Computed values

| crystal | symmetry | method | result |
|---|---|---|---|
| YbIn2P2 | R-3m | DFT-r2SCAN | calculated E_gap 0.00 eV |
| MgPd6In | I4mm | DFT-r2SCAN | imaginary part of the interband dielectric function at 0.5 eV 61; imaginary part of the interband dielectric function at 0.75 eV 62; imaginary part of the interband dielectric function at 1 eV 51; imaginary part of the interband dielectric function at 1.25 eV 39; imaginary part of the interband dielectric function at 1.5 eV 29; imaginary part of the interband dielectric function at 2 eV 20 |
| La4Re6O19 | I23 | DFT-r2SCAN | formation energy from the elements -2.47 eV atom⁻¹ |
| Mg6Rh2Pd | P-3m1 | DFT-r2SCAN | C11 153 GPa; C12 63.6 GPa; C13 39.7 GPa; C33 153 GPa; C44 38.7 GPa; C14 -15.9 GPa |